crystal  symmetry  theory  result
Al6N5P  R3  TASK  median optical transition energy E_med 8.954 eV
LiRhSe2 (lithium rhodium selenide)  #164  rVV10  median optical transition energy E_med 1.667 eV
SrO2 (strontium oxide)  #62  DD-RSH-CAM  median optical transition energy E_med 14.37 eV
NaLi3Ti4Ir4Sn4  P-43m  hybrid DFT (HSE06)  median optical transition energy E_med 4.151 eV; excess enthalpy over a mechanical mixture of F-43m LiTiIrSn and F-43m NaTiIrSn 7.138 meV/atom
CaH4SeO6  C2/c  DFT (PBEsol)  median optical transition energy E_med 9.906 eV
SnGe6Si  #82  hybrid DFT (HSE06)  median optical transition energy E_med 3.892 eV
AlGeS3  #162  BEEF-vdW  median optical transition energy E_med 5.843 eV
Rh4P4SeS3  #146  HSE03  median optical transition energy E_med 4.045 eV
SrSnO3  Imma  DFT (PBEsol)  median optical transition energy E_med 8.291 eV
PbNb2V2O11  R-3m  DD-RSH-CAM  median optical transition energy E_med 8.383 eV
cubic BP  -  LAK  median optical transition energy E_med 6.690 eV
Zn2SnGeN4  Pmn21  hybrid DFT (HSE06)  median optical transition energy E_med 8.255 eV